Computed values

Crystal  Symmetry  System  Method  Remark  net magnetization [μB per atom]  experiment
Fe3NiP2  Pmn21  -  PBEsol  -  0.62  -
bcc Fe  Im-3m  (110) surface, 17.7 Å film  r2SCAN  -  2.70  -
TiClF(11-20) surface  P63/mmc  film thickness 4.0 Å  PBEsol  -  0.66  -
CsCl-type FeRh(110) surface  -  film thickness 12.8 Å  optB88-vdW  -  2.11  -
VMnB2(010) surface  Amm2  film thickness 4.5 Å  LDA  doubtful  0.41  -
FePd  P-6m2  -  PBE  -  1.61  FePd (disordered fcc, Fm-3m): saturation moment per atom 1.5 μB (298 K, atomically disordered)
VNbO4(100) surface  I-4m2  film thickness 5.8 Å  PBEsol  -  0.25  -
Mn6ZnGaN2  Fm-3m  -  PBE  -  0.72  -
Fe2B(101) surface  I4/mcm  film thickness 4.8 Å  PBEsol  -  1.36  -
SrCaScRuO6  R3  -  HSE03  -  0.30  -
VCrPt4  C2/m  -  PBE  not the ground state  0.22  -
NaNdS2  R-3m  -  WC  -  0.75  -
RhCo(100) surface  Pmmn  film thickness 9.1 Å  LDA  -  0.94  -
VNiSi(110) surface  F-43m  film thickness 5.7 Å  PBEsol  -  0.09  -
RhCo2(11-20) surface  P-3m1  film thickness 3.9 Å  PBE  -  1.53  -
Cu2MnSn(001) surface  Cmcm  film thickness 6.5 Å  PBEsol  -  0.96  -
Fe2Co5  -  slab cut parallel to the (100) plane, ~8 Å slab cut parallel to {310} of the cubic parent structure, with Mn occupying the outermost Fe sites  r2SCAN  -  2.32  -
Fe2Co(001) surface  Fmmm  film thickness 12.1 Å  PW91  -  2.34  -
CoFe(110) surface  Pm-3m  film thickness 5.9 Å  PBE  -  2.24  -
VOCl  Pmmn  sheet, 2 layers  rev-vdW-DF2  -  0.67  -
CrTiN2(110) surface  P4/mmm  film thickness 8.3 Å  LDA  -  0.63  -
Mn2SeTe  R3m  (11-20) surface, 8.5 Å film  PBEsol  not the ground state  2.45  -
IrCoCdSi  P4mm  (110) surface, 6.0 Å film  r2SCAN  -  0.32  -
VOClBr  Imm2  2D form, 1 layer thick  PBE+D3(BJ)  -  0.25  -